DFT results

Q: What does HSE06 give for the (11-20) surface of SrMgPd2 in R-3m (4.5 Å film) (remark: doubtful: it includes the strain energy of another functional's geometry)?
A: The surface energy is 0.88 J/m2.

Task: estimate the PET-OMat-S (machine-learned potential) result for Fe2PtNi in I4/mmm.
Answer: volume 12.6 Å³/atom

Q: What does HSE06 give for Ir substituting for Zr in cubic BaZrO3 in Pm-3m (1 in 8) (remark: doubtful: it includes the strain energy of another functional's geometry)?
A: The substitution energy is 8.97 eV.

Task: estimate the rVV10 result for S(In)^× (site 2 of 2) in In2Ga2S3Se in R3m (32-atom cell).
Answer: net spin moment of the cell 1 μB and largest spin moment on one atom 0.351 μB